| Crystal | Symmetry | Functional | Remark | Result |
|---|---|---|---|---|
| rhombohedral RuCo3Si8 | R-3m, rhombohedral | PET-OMat-S (machine-learned potential) | - | G_H 60.29 GPa; VRH Young's modulus 160.5 GPa; c11 230.4 GPa; c12 109.1 GPa; c13 125.7 GPa; c33 249.0 GPa |
| TaNbC2 | C2/m | MACE-MPA-0 (machine-learned potential) | - | G_H 199.4 GPa; VRH Young's modulus 504.9 GPa; Poisson's ratio (Hill) 0.266; longitudinal wave velocity of the polycrystalline aggregate 7.564 km/s; shear sound speed (polycrystalline) 4.272 km/s; Debye temperature derived from elastic moduli 630.1 K |
| trigonal InGaAlAs3 | P3m1, trigonal | GFN1-xTB (tight binding) | - | G_H 17.58 GPa; VRH Young's modulus 48.07 GPa; c11 92.34 GPa; c12 45.92 GPa; c13 42.66 GPa; c33 96.85 GPa |
| AgCuAl2Se4 | I-4 | MACE-MPA-0+D3(BJ) (machine-learned potential) | - | G_H 18.34 GPa; VRH Young's modulus 50.27 GPa; c11 80.99 GPa; c12 57.02 GPa; c13 57.27 GPa; c33 76.82 GPa |
| CGeSi14 | P-42m | PET-OMAD-S (machine-learned potential) | - | G_H 55.98 GPa; VRH Young's modulus 140.7 GPa; c11 152.2 GPa; c12 70.14 GPa; c13 67.50 GPa; c33 152.3 GPa |
| cubic Cs2SeBr6 (cesium hexabromoselenate(IV)) | Fm-3m, cubic | PET-OMAD-S (machine-learned potential) | - | G_H 7.01 GPa; VRH Young's modulus 16.66 GPa; c11 15.99 GPa; c12 5.37 GPa; c44 8.44 GPa; Poisson's ratio (Hill) 0.189 |
| Li2SnN2 | P-3m1 | PBE | - | G_H 85.41 GPa; VRH Young's modulus 204.8 GPa; c11 264.1 GPa; c12 74.40 GPa; c13 46.62 GPa |
| tetragonal KCuO | I4/mmm, tetragonal | PET-OMAD-S (machine-learned potential) | - | G_H 16.85 GPa; VRH Young's modulus 43.47 GPa; c11 65.64 GPa; c12 31.69 GPa; c13 15.12 GPa; c33 59.01 GPa |
| trigonal Sn2Ge3C7 | P3m1, trigonal | SevenNet-0 (machine-learned potential) | doubtful: it relaxed to a cell whose proportions differ from the given one's by over 8% | G_H 29.13 GPa; VRH Young's modulus 77.95 GPa; c11 188.0 GPa; c12 84.19 GPa; c13 40.13 GPa; c33 88.37 GPa |
| trigonal InGaSb2 | P3m1, trigonal | PBEsol | doubtful: the k-mesh, or the interpolation on it, may be too coarse | G_H 23.98 GPa; VRH Young's modulus 61.27 GPa; c11 79.66 GPa; c12 31.02 GPa; c44 19.37 GPa; Poisson's ratio (Hill) 0.278 |
| hexagonal Ta2Hf2CN3 | P-6m2, hexagonal | PET-OMAD-S (machine-learned potential) | - | G_H 154.5 GPa; VRH Young's modulus 392.0 GPa; c11 447.2 GPa; c12 149.0 GPa; c13 219.8 GPa; c33 484.2 GPa |
| monoclinic Ti5MoC6 | C2/m, monoclinic | PET-OMat-S (machine-learned potential) | - | G_H 179.1 GPa; VRH Young's modulus 438.6 GPa; Poisson's ratio (Hill) 0.225; longitudinal wave velocity of the polycrystalline aggregate 9.537 km/s; shear sound speed (polycrystalline) 5.684 km/s; Debye temperature derived from elastic moduli 864.7 K |
| rhombohedral Cd2SeTe | R3m, rhombohedral | PBEsol | - | G_H 14.55 GPa; VRH Young's modulus 39.49 GPa; c11 69.60 GPa; c12 35.69 GPa; c13 32.32 GPa |
| Ba2LaSbO6 | R-3 | r2SCAN | - | G_H 24.65 GPa; VRH Young's modulus 69.48 GPa; c11 176.1 GPa; c12 127.3 GPa; c13 92.11 GPa |
| tetragonal Sc2O2Te | I4/mmm, tetragonal | SevenNet-0 (machine-learned potential) | - | G_H 30.47 GPa; VRH Young's modulus 80.30 GPa; c11 158.8 GPa; c12 81.62 GPa; c13 34.20 GPa; c33 90.71 GPa |
| rhombohedral Cd4SSeTe2 | R3m, rhombohedral | PET-OMat-S+D3(BJ) (machine-learned potential) | - | G_H 13.38 GPa; VRH Young's modulus 36.49 GPa; c11 66.17 GPa; c12 34.79 GPa; c13 31.70 GPa; c33 73.66 GPa |